Q: What does r²SCAN give for an O atom (bonded to 2 In, 1 Ga and 1 Zn; 3.58 Å from the defect) at an O vacancy (charge 0; the missing O was bonded to 1 In, 1 Ga and 1 Zn; nearest metals In at 1.8 Å, Zn at 1.9 Å, Ga at 2.3 Å, In at 2.9 Å and In at 3.5 Å) in amorphous InGaZnO4 (remark: such values missed their lab check; a learned potential made the glass)?
A: The C_Q (e²qQ/h) of ¹⁷O is -2.27 MHz and the electric field gradient asymmetry parameter is 0.29.